Simulation summary

Calculations on the reaction Mo((CH3)3CN)2(NH)* → Mo((CH3)3CN)(NH)* + (CH3)3CN* on Mo/N-terminated β-Mo2N(001) with optB88-vdW//rev-vdW-DF2 (remark: this method puts whole depositions too far uphill; the program warned about an electronic state) yield a ΔE of reaction with adsorbates at infinite separation of -0.03 eV.
With r2SCAN+rVV10//rev-vdW-DF2, we obtain for the reaction BH2OC(CF3)(CHC(CF3)(O))* → hfac* + BH2* on Ir(211) (hfac: hexafluoroacetylacetonate) (remark: not checked against measurements; a bond is so stretched that an adsorbate may be little more than its pieces) a ΔE of reaction with adsorbates at infinite separation of -0.36 eV.
With r2SCAN+rVV10, we obtain for the reaction Al-O + HF → Al-F + H-O of one molecule with one Al-O bond in Zr2Al2O7 glass (at one 1.78 Å bond picked as typical, with the attacked Al bonded to 5 O, and the leaving O to 2 Al and 1 Zr at angles of 95° and 136° to the bond) (remark: this method missed its lab check on reaction energies; a learned potential made the glass; other bonds change too; the search is unsure in glasses with a metal; the molecule falls apart with no barrier; the attacked bond doesn't fully break; includes a lasting rearrangement of the glass) a product-state energy with the free molecule plus empty glass as the zero of energy (negative = more stable) of -0.44 eV.
Calculations on SiI4* -> SiI3* + I* on δ-Ni2Si(100) with Ni termination, in the b < a < c setting with r2SCAN+rVV10//rev-vdW-DF2 (remark: not checked against measurements) yield a ΔE of reaction with adsorbates at infinite separation of -2.34 eV.
With r2SCAN+rVV10, we obtain for the reaction Si-O + H2O → Si-OH + H-O of one molecule with one Si-O bond in a-SiOCN (11 at.% H, Si40O40N18C10H14 supercell) (mean over 3 typical bonds) (remark: this method missed its lab check on reaction energies; the glass is a bond-switching model; at some sites the attacked bond doesn't fully break) a product-state energy with the free molecule plus empty glass as the zero of energy (negative = more stable) of 0.92 eV.
Calculations on the reaction Mo(CO)6* → Mo(CO)5* + CO* on Si-terminated hexagonal MoSi2(10-11) with r2SCAN+rVV10//rev-vdW-DF2 (remark: this method puts whole depositions too far uphill; the surface itself rearranges) yield a ΔE of reaction with adsorbates at infinite separation of -1.99 eV.
With optB88-vdW//r2SCAN+rVV10, we obtain for the reaction Ru(chd)(CO)3 → Ru(chd)(CO)3* (between the inhibitors; Ru(chd)(CO)3 = tricarbonyl(1,3-cyclohexadiene)ruthenium) at a full inhibitor layer of bis(dimethylamino)dimethylsilane (bound by SiMe2(NMe2)2 → SiC6H17N2* + ½ H2; 1.9 per nm²) on Ru (0001), bare (1.57 nm² cell) (remark: not checked against measurements; the inhibitors move aside, over an unknown barrier) a reaction energy to the adsorbed products, relative to the separated reactants of -1.42 eV.
Calculations on the etch step (*Si)SiF3 + HCl(g) → *SiH + SiClF3(g) (HCl breaking the last Si-Si back bond; once the site has reacted with 2 F2) on Si(100)-(2×1), with one F on each dimer atom (1.18 nm² cell) with RPBE//r2SCAN+rVV10 (remark: not checked against measurements; may include the relief of strain in an etched pit) yield a reaction energy from separated reactants to separated products of -1.65 eV, a final-state energy relative to the separated reactants (products still adsorbed) of -1.40 eV and an energy required to desorb the volatile reaction product of -0.25 eV.
With RPBE//rev-vdW-DF2, we obtain for the reaction AlH(CH3)Cl* → AlHCl* + CH3* on Al-terminated θ-CuAl2(001) (remark: this method puts whole depositions too far uphill) a ΔE of reaction with adsorbates at infinite separation of 0.14 eV.
Calculations on the reaction Mo(C6H6)2 → C12H11Mo* + H* (by C-H scission) at a full inhibitor layer of (dimethylamino)trimethylsilane (bound by SiMe3(NMe2) → SiC5H14N* + ½ H2; 2.0 per nm²) on bare Mo(110) (1.54 nm² cell) with optB88-vdW//r2SCAN+rVV10 (remark: not checked against measurements; a structure isn't fully relaxed; the inhibitors move aside, over an unknown barrier) yield a reaction energy to the adsorbed products, relative to the separated reactants of -0.69 eV.
With r2SCAN+rVV10//rev-vdW-DF2, we obtain for the reaction Rh(EtCp)(chd)* → Rh(cyclo[C(CHCH3)CHCHCHCH])(chd)* + H* on Rh(111) (chd: 1,3-cyclohexadiene) (remark: this method puts whole depositions too far uphill; the slab's lower magnetic state isn't used) a ΔE of reaction with adsorbates at infinite separation of -2.43 eV.
With HSE06-D3(BJ)//r2SCAN+rVV10, we obtain for the reaction Ru(tmm)(CO)2* + H2 → Ru(tmm)(CO)(H2)* + CO on amorphous Si3N4 with 4.3 NH2 and 4.3 NH per nm², carrying the product of Ru(tmm)(CO)3 → Ru(tmm)(CO)2* + CO (1.16 nm² cell) (remark: not checked against measurements; its edge-sharing tetrahedra may be unusually reactive; one patch of a glass that a learned potential made; the slab has a lower form) a reaction energy to the adsorbed products, relative to the separated reactants of 1.05 eV, a reaction energy from the separated reactants to the separated products of 1.27 eV and an energy cost of desorbing the volatile by-product of 0.22 eV.